DFT results

CsBi3Se5 in Pnma, orthorhombic by r2SCAN+rVV10 → cesium 5p occupation number per atom 6.0, mean energy of the filled cesium 5p states measured from the valence band edge -8.07 eV, bismuth 6s occupation number per atom 2.0, mean energy of the filled bismuth 6s states measured from the valence band edge -10.06 eV, bismuth 6p occupation number per atom 2.3, selenium 4p occupation number per atom 4.7
Bi4V2O11 in Cm, monoclinic by r2SCAN → bismuth 6s occupation number per atom 1.7, mean energy of the filled bismuth 6s states measured from the valence band edge -8.00 eV, bismuth 6p occupation number per atom 1.3, mean energy of the filled bismuth 6p states measured from the valence band edge -3.45 eV, vanadium 3d occupation number per atom 3.0, mean energy of the filled vanadium 3d states measured from the valence band edge -3.60 eV
MoCr2PtN in P4/mmm, tetragonal by r2SCAN → nitrogen 2p occupation number per atom 4.1, barycentre of the filled part of the N 2p band referenced to the Fermi energy -6.42 eV
LaYMgAg in F-43m by r2SCAN → lanthanum 5d occupation number per atom 2.8, barycentre of the filled part of the La 5d band referenced to the Fermi energy -1.46 eV, lanthanum 4f occupation number per atom 0.1, barycentre of the filled part of the La 4f band referenced to the Fermi energy -0.93 eV, yttrium 4d occupation number per atom 2.0, barycentre of the filled part of the Y 4d band referenced to the Fermi energy -1.36 eV
LiCr2F6 in Pc, monoclinic by r2SCAN+U → chromium 3d occupation number per atom 4.1, mean energy of the filled chromium 3d states measured from the valence band edge -3.41 eV, fluorine 2p occupation number per atom 5.7, mean energy of the filled fluorine 2p states measured from the valence band edge -6.57 eV
Mg12RhCu6 in Im-3, cubic by r2SCAN → rhodium 4d occupation number per atom 9.0, barycentre of the filled part of the Rh 4d band referenced to the Fermi energy -2.16 eV, copper 3d occupation number per atom 9.9, barycentre of the filled part of the Cu 3d band referenced to the Fermi energy -3.25 eV
Li6MoN4 in P42/nmc, tetragonal by r2SCAN → molybdenum 4d occupation number per atom 3.9, mean energy of the filled molybdenum 4d states measured from the valence band edge -3.35 eV, nitrogen 2p occupation number per atom 4.5, mean energy of the filled nitrogen 2p states measured from the valence band edge -1.79 eV
Ga2SiF6 in Pnnm, orthorhombic by r2SCAN → gallium 4s occupation number per atom 1.8, mean energy of the filled gallium 4s states measured from the valence band edge -1.46 eV, gallium 4p occupation number per atom 0.5, mean energy of the filled gallium 4p states measured from the valence band edge -3.59 eV, silicon 3p occupation number per atom 0.7, mean energy of the filled silicon 3p states measured from the valence band edge -6.75 eV
Rb3Cu2PdF9 in C2, monoclinic by r2SCAN+U → rubidium 4p occupation number per atom 6.0, mean energy of the filled rubidium 4p states measured from the valence band edge -8.73 eV, copper 3d occupation number per atom 9.1, mean energy of the filled copper 3d states measured from the valence band edge -3.62 eV, palladium 4d occupation number per atom 8.3, mean energy of the filled palladium 4d states measured from the valence band edge -1.91 eV
BaScBi2 in C2/m, monoclinic by r2SCAN+rVV10 → barium 5p occupation number per atom 6.0, barycentre of the filled part of the Ba 5p band referenced to the Fermi energy -13.57 eV, scandium 3d occupation number per atom 1.7, barycentre of the filled part of the Sc 3d band referenced to the Fermi energy -1.42 eV, bismuth 6s occupation number per atom 1.8, barycentre of the filled part of the Bi 6s band referenced to the Fermi energy -10.23 eV
SrMgZn2Ga2 in P-3m1, trigonal by r2SCAN → zinc 3d occupation number per atom 10, barycentre of the filled part of the Zn 3d band referenced to the Fermi energy -7.65 eV, gallium 4s occupation number per atom 1.6, barycentre of the filled part of the Ga 4s band referenced to the Fermi energy -6.46 eV, gallium 4p occupation number per atom 3.4, barycentre of the filled part of the Ga 4p band referenced to the Fermi energy -2.40 eV
HoPt in Pnma, orthorhombic by r2SCAN → holmium 5d occupation number per atom 2.0, barycentre of the filled part of the Ho 5d band referenced to the Fermi energy -2.88 eV, platinum 5d occupation number per atom 9.0, barycentre of the filled part of the Pt 5d band referenced to the Fermi energy -3.51 eV
La3Mg2Ge4 in C2/m, monoclinic by r2SCAN → germanium 4p occupation number per atom 3.2, barycentre of the filled part of the Ge 4p band referenced to the Fermi energy -2.37 eV
BiAl(PO4)2 in C2/m, monoclinic by r2SCAN → bismuth 6s occupation number per atom 1.9, mean energy of the filled bismuth 6s states measured from the valence band edge -8.17 eV, bismuth 6p occupation number per atom 1.1, mean energy of the filled bismuth 6p states measured from the valence band edge -4.16 eV, aluminum 3p occupation number per atom 0.7, mean energy of the filled aluminum 3p states measured from the valence band edge -5.63 eV
FePaOsO6 in C2/c, monoclinic by r2SCAN+U → iron 3d occupation number per atom 6.1, mean energy of the filled iron 3d states measured from the valence band edge -3.51 eV, protactinium 6d occupation number per atom 1.5, mean energy of the filled protactinium 6d states measured from the valence band edge -5.09 eV, protactinium 5f occupation number per atom 1.5, mean energy of the filled protactinium 5f states measured from the valence band edge -3.16 eV
BaAu2Zn2In in P-3m1 by r2SCAN → barium 5p occupation number per atom 6.0, barycentre of the filled part of the Ba 5p band referenced to the Fermi energy -13.90 eV, gold 5d occupation number per atom 9.7, barycentre of the filled part of the Au 5d band referenced to the Fermi energy -4.86 eV, zinc 3d occupation number per atom 10, barycentre of the filled part of the Zn 3d band referenced to the Fermi energy -7.58 eV
K2Li4BiSb in Pmm2 by r2SCAN+rVV10 → potassium 3p occupation number per atom 6.0, mean energy of the filled potassium 3p states measured from the valence band edge -14.90 eV, bismuth 6s occupation number per atom 1.7, mean energy of the filled bismuth 6s states measured from the valence band edge -9.85 eV, bismuth 6p occupation number per atom 4.8, mean energy of the filled bismuth 6p states measured from the valence band edge -1.25 eV
CaAg2Ga in R-3m, rhombohedral by r2SCAN → silver 4d occupation number per atom 9.8, barycentre of the filled part of the Ag 4d band referenced to the Fermi energy -5.28 eV, gallium 4s occupation number per atom 1.5, barycentre of the filled part of the Ga 4s band referenced to the Fermi energy -6.46 eV, gallium 4p occupation number per atom 3.1, barycentre of the filled part of the Ga 4p band referenced to the Fermi energy -2.35 eV
Zr4Ru7Ge6 in Im-3m, cubic by r2SCAN → germanium 4p occupation number per atom 2.9, barycentre of the filled part of the Ge 4p band referenced to the Fermi energy -3.56 eV
Ba2NpTaO6 in C2/m, monoclinic by r2SCAN+U → tantalum 5d occupation number per atom 2.4, mean energy of the filled tantalum 5d states measured from the valence band edge -6.12 eV, oxygen 2p occupation number per atom 5.0, mean energy of the filled oxygen 2p states measured from the valence band edge -4.71 eV
KIn4Br5 in I4/m, tetragonal by r2SCAN+rVV10 → potassium 3p occupation number per atom 6.0, mean energy of the filled potassium 3p states measured from the valence band edge -13.50 eV, indium 5s occupation number per atom 1.9, mean energy of the filled indium 5s states measured from the valence band edge -2.95 eV, indium 5p occupation number per atom 0.8, bromine 4p occupation number per atom 5.4
C6H16AuBF4N4 in C2/c by r2SCAN+rVV10 → nitrogen 2p occupation number per atom 3.5, mean energy of the filled nitrogen 2p states measured from the valence band edge -5.94 eV, hydrogen 1s occupation number per atom 0.6, mean energy of the filled hydrogen 1s states measured from the valence band edge -6.25 eV, gold 5d occupation number per atom 9.5, mean energy of the filled gold 5d states measured from the valence band edge -2.62 eV
Sr2CaMnO6 in Pm, monoclinic by r2SCAN+U → manganese 3d occupation number per atom 4.8, barycentre of the filled part of the Mn 3d band referenced to the Fermi energy -3.49 eV, oxygen 2p occupation number per atom 5.0, barycentre of the filled part of the O 2p band referenced to the Fermi energy -2.06 eV
Cs5InPb8 in R-3m, rhombohedral by r2SCAN → lead 6s occupation number per atom 1.7, mean energy of the filled lead 6s states measured from the valence band edge -7.92 eV, lead 6p occupation number per atom 2.6, mean energy of the filled lead 6p states measured from the valence band edge -1.54 eV
Ca2PtIn in P4/mmm, tetragonal by r2SCAN → platinum 5d occupation number per atom 9.5, barycentre of the filled part of the Pt 5d band referenced to the Fermi energy -2.82 eV, indium 5s occupation number per atom 1.5, barycentre of the filled part of the In 5s band referenced to the Fermi energy -5.17 eV, indium 5p occupation number per atom 2.6, barycentre of the filled part of the In 5p band referenced to the Fermi energy -1.60 eV
Fe13Co3 in Amm2 by r2SCAN → iron 3d occupation number per atom 6.8, barycentre of the filled part of the Fe 3d band referenced to the Fermi energy -2.43 eV, cobalt 3d occupation number per atom 7.8, barycentre of the filled part of the Co 3d band referenced to the Fermi energy -2.64 eV
C30H30N4O8 in P-1, triclinic by r2SCAN+rVV10 → carbon 2p occupation number per atom 2.6, mean energy of the filled carbon 2p states measured from the valence band edge -5.85 eV, hydrogen 1s occupation number per atom 0.6, mean energy of the filled hydrogen 1s states measured from the valence band edge -6.23 eV, oxygen 2p occupation number per atom 4.7, mean energy of the filled oxygen 2p states measured from the valence band edge -4.85 eV
BaAuIn2Ga in I4mm, tetragonal by r2SCAN → indium 5p occupation number per atom 2.2, barycentre of the filled part of the In 5p band referenced to the Fermi energy -3.02 eV, gallium 4s occupation number per atom 1.3, barycentre of the filled part of the Ga 4s band referenced to the Fermi energy -6.09 eV, gallium 4p occupation number per atom 2.5, barycentre of the filled part of the Ga 4p band referenced to the Fermi energy -2.63 eV
HfTi3Mn2 in P4/mmm, tetragonal by r2SCAN → hafnium 5d occupation number per atom 3.3, barycentre of the filled part of the Hf 5d band referenced to the Fermi energy -1.43 eV, titanium 3d occupation number per atom 2.9, barycentre of the filled part of the Ti 3d band referenced to the Fermi energy -1.52 eV, manganese 3d occupation number per atom 5.8, barycentre of the filled part of the Mn 3d band referenced to the Fermi energy -2.19 eV
K2RuBr4Cl2 in C2/m by r2SCAN+rVV10 → chlorine 3p occupation number per atom 5.4, mean energy of the filled chlorine 3p states measured from the valence band edge -3.05 eV
Fr2Sr2BiSb in P4mm, tetragonal by r2SCAN+rVV10 → antimony 5p occupation number per atom 4.9, mean energy of the filled antimony 5p states measured from the valence band edge -0.58 eV
Na2UNpO6 in P21/c, monoclinic by r2SCAN+U → uranium 6d occupation number per atom 1.6, mean energy of the filled uranium 6d states measured from the valence band edge -3.95 eV, uranium 5f occupation number per atom 2.6, mean energy of the filled uranium 5f states measured from the valence band edge -1.53 eV, neptunium 6d occupation number per atom 1.6, mean energy of the filled neptunium 6d states measured from the valence band edge -3.94 eV